First-principles data

[rev-vdW-DF2] the reaction Hf(HN(CH3)2)(N(CH3)2)2(NH)* → Hf(N(CH3)2)2(NH)* + HN(CH3)2* on Hf/N-terminated HfN(100): transition-state Hf–N bond length for the bond being broken = 3.14 angstrom, imaginary frequency of the transition state (magnitude, rigid slab) = 53 cm⁻¹, net Bader charge on the adsorbate in the activated complex = -0.66 e, E_ZPE(TS) − E_ZPE(IS) = -0.02 eV